Simulation summary

| formula | symmetry | functional | remark | formation energy from the elements [eV atom⁻¹] | expt. |
|---|---|---|---|---|---|
| InNbF5 | Imma | SCAN+rVV10 | doubtful: it includes the strain energy of another functional's geometry | -2.79 | - |
| ordered Hf0.5Zr0.5Pd3 | P4/mmm | PET-OMat-S (machine-learned potential) | - | -0.84 | - |
| Al4N3P | Cm | RPA@r²SCAN | - | -1.12 | - |
| VPt2Al4 | R-3m | optB88-vdW | not the ground state; doubtful: it includes the strain energy of another functional's geometry | -0.80 | - |
| NaInSe2 | I-42d | WC | doubtful: it includes the strain energy of another functional's geometry | -0.77 | - |
| Cu3GaS6 | Cmmm | PBEsol | - | -0.08 | - |
| La2Rh4FeP3 | P-4m2 | r²SCAN | - | -1.07 | - |
| ordered InAs0.875Sb0.125 | P-4m2 | r²SCAN | - | -0.36 | - |
| MgCdHg2Se4 | Pmm2 | r²SCAN | - | -0.67 | - |
| MgGeS2 | P4/mmm | PET-MAD-S 1.6 (machine-learned potential) | - | -0.92 | - |
| Sr2SiO4 | I4/mmm | PBEsol | - | -2.97 | Sr2SiO4 (phase not stated): formation enthalpy -2304.5 kJ/mol, or -3.4121 eV/atom (298 K) |
| NaLaPb2O6 | P4/mmm | SevenNet-l3i5 (machine-learned potential) | - | -1.54 | - |
| LaPtGa2 | Cmmm | rMS-RPBEl | - | -0.93 | - |
| U3O8 | Cmcm | PBEsol | - | -3.14 | U3O8 (Amm2): formation enthalpy -854.4 kcal/mol (298 K, combustion calorimetry) |
| Pt5Cu | P4/mmm | SevenNet-l3i5 (machine-learned potential) | - | -0.07 | - |
| CoPd7B4 | Amm2 | PET-OMat-S (machine-learned potential) | - | -0.07 | - |